DFT results

NbVO4 (P21/c) | r2SCAN+U | electron effective mass for density of states calculations 11 m_e | effective density of states in the conduction band at 300 K 9.2e+20 cm⁻³ | energy distance to the next-lowest conduction band with the same spin orientation 0.00 eV | effective mass (holes) 14 m_e | valence-band density-of-states effective mass 13 m_e | VB effective density of states at 300 K 1.2e+21 cm⁻³